{"compound": "Pm-3m TmTl(100) on Fd-3m CoAl2O4(100)", "method": "r²SCAN+rVV10 with HSE06 band edges", "remark": "this method failed a lab check: a barrier's change between two metals on one substrate; 4f levels left out", "electron barrier [eV]": 2.38, "hole barrier [eV]": 2.71}
{"compound": "tetragonal MoSi2(101)/monoclinic SrBi2O4(100)", "method": "r²SCAN+rVV10 with HSE06 band edges", "remark": "this method failed a lab check: a barrier's change between two metals on one substrate", "electron barrier [eV]": 0.953, "hole barrier [eV]": 2.58}
{"compound": "MgO(001) covered by Nb(110)", "method": "r²SCAN+rVV10 with HSE06 band edges", "electron barrier [eV]": 2.63}
{"compound": "La on a ZnTe(110) substrate", "method": "r²SCAN with HSE06 band edges", "remark": "this method failed a lab check: a barrier's change between two contacts on one III–V crystal; this method failed a lab check: a barrier's change between two nitrides or other such compounds on Si or Ge", "electron barrier [eV]": 0.691, "hole barrier [eV]": 1.27}
{"compound": "α-Al(100)/α-Nd2S3(100)", "method": "r²SCAN+rVV10 with HSE06 band edges", "remark": "this method failed a lab check: a barrier's change between two metals on one substrate; 4f levels left out", "electron barrier [eV]": -0.426, "hole barrier [eV]": 1.86}
{"compound": "fcc Au(111)/cubic BaTe(100)", "method": "r²SCAN+rVV10 with HSE06 band edges", "remark": "this method failed a lab check: a barrier's change between two metals on one substrate", "electron barrier [eV]": 0.816, "hole barrier [eV]": 1.23}
{"compound": "rock-salt PaN(111)/orthorhombic MgB7(001)", "method": "r²SCAN+rVV10 with HSE06 band edges", "remark": "this method failed a lab check: a barrier's change between two metals on one substrate", "electron barrier [eV]": 0.576, "hole barrier [eV]": 1.58}
{"compound": "cubic Nb3Al2C(100)/α-CdP2(010)", "method": "r²SCAN+rVV10 with HSE06 band edges", "remark": "this method failed a lab check: a barrier's change between two metals on one substrate", "electron barrier [eV]": 1.31, "hole barrier [eV]": 0.809}